Calculated properties

rev-vdW-DF2 gives TaF₅ adsorbed on an aluminum-terminated Al₃Ta(110) slab precovered with 17.2 hydrogen atoms per nm² (slab cell with a surface area of 1.4 nm²) (remark: the surface itself rearranges; the search may have missed a lower arrangement of the layer; may include a further rebuilding of the surface) a d(F_ads–Al_surf), shortest of 1.86 Å and a longest tantalum-fluorine bond length in the adsorbate of 2.08 Å.